DFT results

1. AlN, vanadium substituting for aluminum, charge -1, spin 3/2, about C1 symmetry, nucleus: Al with 4 N at 1.83 to 1.91 Å, 3.11 Å from the atom with the most spin: DD-PBE0 on HSE06 geometries quadrupole coupling constant CQ(²⁷Al) -5.33 MHz, local spin population from Voronoi analysis 0.029 electrons
2. θ-Al2O3 (space group C2/m), F on O's site next to Hf on Al's site, charge -1, spin 1/2, on the O site with 3 Al at a mean 1.83 Å and the Al site with 6 O at a mean 1.93 Å, about C1 symmetry, nucleus: Al with 3 O at 1.80 to 1.89 Å, 2.8 Å from the atom with the most spin: HSE quadrupole coupling constant CQ(²⁷Al) -11.9 MHz, quadrupolar asymmetry parameter ηQ 0.86, local spin population from Voronoi analysis 0.086 electrons, s-orbital spin population in the atom's PAW sphere 0.002 electrons, p-orbital spin population in the atom's PAW sphere 0.012 electrons, atomic d spin population ρd (PAW sphere) 0.008 electrons
3. monoclinic ZrO2 (space group P21/c), Al on Zr's site next to Cl on O's site, charge +1, spin 1/2, on the O site with 3 Zr at a mean 2.09 Å, about C1 symmetry, nucleus: Al with 5 O at 1.81 to 2.04 Å and 1 Cl at 2.31 Å, part of the defect, 3.16 Å from the atom with the most spin: HSE (remark: this charge is never the stable one) quadrupole coupling constant CQ(²⁷Al) -4.15 MHz, quadrupolar asymmetry parameter ηQ 0.82, local spin population from Voronoi analysis -0.001 electrons
4. HfZrO₄ (space group Pc, #7), pair made of tungsten substituting for hafnium and aluminum substituting for zirconium (W_Hf–Al_Zr), polar orthorhombic phase, Hf and Zr in alternate (001) planes, charge 0, spin 1/2, about C1 symmetry, nucleus: Al with 5 O at 1.81 to 2.06 Å, part of the defect, 3.86 Å from the atom with the most spin: r2SCAN on HSE06 geometries quadrupole coupling constant CQ(²⁷Al) 6.59 MHz, local spin population from Voronoi analysis 0.000 electrons
5. monoclinic Ga₂O₃, pair made of beryllium substituting for gallium and aluminum substituting for gallium (Be_Ga–Al_Ga), charge +1, spin 1, on the Ga site with 4 O at a mean 1.84 Å and the Ga site with 6 O at a mean 2.00 Å, about C1 symmetry, nucleus: Al with 6 O at 1.89 to 2.00 Å, part of the defect, 4.58 Å from the atom with the most spin: r2SCAN on HSE06 geometries quadrupole coupling constant CQ(²⁷Al) 2.18 MHz, local spin population from Voronoi analysis 0.000 electrons
6. HfSiO₄ (space group I4₁/amd, #141), pair made of lanthanum substituting for hafnium and aluminum substituting for silicon (La_Hf–Al_Si), charge -1, spin 1/2, about C1 symmetry, nucleus: Al with 4 O at 1.69 to 1.75 Å, part of the defect, 1.75 Å from the atom with the most spin: DD-PBE0 on HSE06 geometries quadrupole coupling constant CQ(²⁷Al) -11.9 MHz, local spin population from Voronoi analysis -0.008 electrons